First-principles data

Task: estimate the HSE06 on r2SCAN geometries result for a Zn atom (bonded to 5 O; 3.64 Å from the defect) at an O vacancy with one H 3.9 Å away (charge -1; as H on metal; the missing O was bonded to 1 In and 2 Ga; the metals nearest to the vacant site are In at 1.4 Å, Ga at 1.7 Å, Zn at 2.2 Å, Ga at 2.8 Å and Zn at 3.6 Å) in amorphous In-Ga-Zn oxide (In:Ga:Zn = 1:2:1) (remark: such values missed their lab check; a learned potential made the glass; metals trap two of the electrons, and in HSE06 such forms are almost never as stable as charge +1).
Answer: ⁶⁷Zn C_Q -24.1 MHz

Task: estimate the r2SCAN+rVV10 result for the reaction Sb(CH3)3(g) → Sb(CH3)2* + CH3* (dissociative adsorption; Sb(CH3)2 goes to the As atom and CH3 to the Al atom) at two bonded surface atoms (bare Al and bare As) on bare (110) face of AlAs (1.36 nm² supercell) (remark: charges from the smooth valence density).
Answer: atoms-in-molecules (Bader) charge on the reacting arsenic in the activated complex -1.81 e, atoms-in-molecules (Bader) charge on the reacting aluminum in the activated complex 2.08 e, atoms-in-molecules (Bader) charge on the reacting antimony in the activated complex 1.10 e and atoms-in-molecules (Bader) charge on the reacting carbon in the activated complex -0.60 e

Q: What does HSE06 at r2SCAN's lattice give for a nitrogen dopant on an oxygen site complexed with an oxygen vacancy in argutite (GeO2) (+4 charge state, slightly distorted from Cs to C1 symmetry)?
A: The N–O bond length at the defect is 1.296 Å.

Q: What does transition-state theory on HSE06-D3(BJ)//r2SCAN+rVV10 give for the reaction O-H* + SiMe4 → O-SiMe3* + CH4 (first ligand exchange) on amorphous SiO2 with 4.1 OH per nm² (1.45 nm² cell) (remark: r2SCAN+rVV10 missed its lab check on barriers; one patch of a glass that a learned potential made; the reference surface relaxed to a lower form)?
A: The log10(k_f/s⁻¹) at 300 °C starting from the adsorbed pre-reaction complex is -1.5 and the log10(k_f/s⁻¹) at 400 °C starting from the adsorbed pre-reaction complex is 0.7.

Q: What does r2SCAN+rVV10 give for a chromium dopant on a molybdenum site in 2H-MoTe2?
A: The number of unpaired electrons in the -1 charge state is 1.

Task: estimate the r2SCAN result for Si on Hf's site next to interstitial O in HfZrO4 (Pc) (polar orthorhombic phase, Hf and Zr in alternate (001) planes, charge +2, at a 4-fold site of O, C1 symmetry, atom: the defect's O with the longer distance to its nearest O, with 1 O, 2 Hf and 1 Zr as neighbours).
Answer: largest principal self-force constant with all other atoms frozen 27.3 eV/Å², second-largest eigenvalue of the single-atom Hessian (all other atoms frozen) 11.5 eV/Å² and on-site force constant along the softest direction (all other atoms fixed) 9.42 eV/Å²

Q: What does r2SCAN ΔSCF on r2SCAN+rVV10 geometries give for a Mg atom (bonded to 7 C, and to As of the surface) of intact adsorbed MgCp2 on clean GaAs(110) surface (adsorbate coverage of 0.74 per nm²) (remark: not checked against measurements; partly dissociated, with a bond stretched by over 18%)?
A: The Mg 2p3/2 core-level shift vs. Mg bonded to 10 C in gas-phase magnesocene is -1.03 eV, the initial-state part of the Mg 2p3/2 shift (relative to Mg bonded to 10 C in gaseous MgCp2) is 0.86 eV and the final-state (screening) part of the Mg 2p3/2 shift (relative to Mg bonded to 10 C in gaseous MgCp2) is -1.89 eV.

Task: estimate the r2SCAN+rVV10 result for a short-circuited SrRuO3/PbTiO3/SrRuO3 (001) capacitor with a tetragonal P4mm film and SrO-terminated electrodes (17-cation-plane film, TiO2 termination, cubic perovskite SrRuO3 electrodes coherently strained to the film, sharp single-domain model, top terminal cation plane fully Nb-substituted, polarization down, planes numbered from the top (the interface P points away from)) (remark: not checked against measurements).
Answer: average atoms-in-molecules (AIM) charge per cation in cation layer 7 2.29 e, average atoms-in-molecules (AIM) charge per cation in cation layer 8 1.43 e, average atoms-in-molecules (AIM) charge per cation in cation layer 9 2.29 e, average atoms-in-molecules (AIM) charge per cation in cation layer 10 1.43 e, average atoms-in-molecules (AIM) charge per cation in cation layer 11 2.29 e and average atoms-in-molecules (AIM) charge per cation in cation layer 12 1.43 e

Q: What does r2SCAN+rVV10 give for the reaction H* + H* → H2(g) (recombinative desorption) at two bonded surface atoms (Sc-H and N-H) on otherwise adsorbate-free GaN(10-10) surface (1.32 nm² surface cell)?
A: The net charge of the reacting Sc atom from Bader analysis of the transition state is 1.89 e and the net charge of the reacting N atom from Bader analysis of the transition state is -1.57 e.

Task: estimate the rev-vdW-DF2 result for SiH3SiH2 adsorbed on Cl-precovered (9.5 nm⁻²) Si-terminated NiSi2(111) (surface cell area 1.15 nm²) (remark: the surface itself rearranges; the layer rearranges into a higher form than its reference, and a lower one may exist).
Answer: net Bader charge of the adsorbate 0.24 e, adsorption-induced work function shift Δφ -0.22 eV and highest harmonic vibrational frequency of the adsorbate 2212 cm-1

Q: What does r2SCAN+rVV10//rev-vdW-DF2 give for NiCp2 adsorbed on Ni/Si-terminated NiSi(111) precovered with 5.2 CH3 per nm² (surface cell area 1.54 nm²) (remark: the same calculation in rev-vdW-DF2 missed its lab check on clean surfaces)?
A: The ΔE_ads (negative for stable adsorption) is -0.38 eV and the change in adsorbate binding energy from the clean surface (positive = weakened, negative = strengthened) is 1.39 eV.

Task: estimate the r2SCAN result for an interstitial sulfur atom in Ru2Al3 (No. 139) (most favorable position, S surrounded by 2 Al and 4 Ru atoms).
Answer: QTAIM atomic charge q(S) -1.27 e and S Bader volume 14.6 Å³

Q: What does r2SCAN give for a Zn atom (neighbours O at 1.91, 2.01 and 2.06 Å; H at 1.63 Å; nearest metal Zn at 2.78 Å; 1.63 Å from the defect) at an O vacancy holding one H (charge 0; as H on metal; the missing O was bonded to 1 In and 2 Zn; nearest metals Zn at 1.7 Å, Zn at 2.0 Å, In at 2.3 Å, Zn at 3.0 Å and Zn at 3.1 Å) in amorphous In-Ga-Zn-O (In:Ga:Zn = 1:1:2) (remark: a learned potential made the glass; this form is never the stable one in HSE06)?
A: The s contribution to the local spin moment in the PAW sphere is 0.003 electrons, the p-orbital spin population in the atom's PAW sphere is 0.005 electrons and the d spin density integrated over the atom's PAW sphere is 0.000 electrons.

Task: estimate the r2SCAN+rVV10 result for the reaction Si3H8(g) → Si2H5* + SiH3* (dissociative adsorption; Si2H5 goes to the Ge atom and SiH3 to the Sn atom) at the two atoms of one dimer (bare Ge and bare Sn) on otherwise H-covered Ge(001)-2×1 (2.56 nm² cell) (remark: this method missed its lab check on barriers; one fragment hasn't reached its own site).
Answer: activation barrier relative to the adsorbed state 0.37 eV, E_TS relative to separated reactants -0.22 eV and max(E_j − E_i) over all states i and later states j of the reaction path 0.37 eV

Q: What does r2SCAN+rVV10 give for the reaction In* + 3 F* + 3 CH3SH(g) → In vacancy + In(SCH3)3(g) + 3 HF(g) at a top In atom (originally bonded to 6 F) on InF3(01-12) (1.17 nm² cell) (remark: this method missed its lab check on which materials etch)?
A: The total reaction energy per atom removed is 4.07 eV.

Q: What does rev-vdW-DF2 give for *Al(CH2CHCH2)(CH3) → *Al(CH2CHCH2) + *CH3 on the Al-terminated (10-11) facet of Ni2Al3 (remark: this method puts whole depositions too far uphill)?
A: The reaction energy relative to isolated adsorbed species, without coadsorbate interactions is -0.20 eV.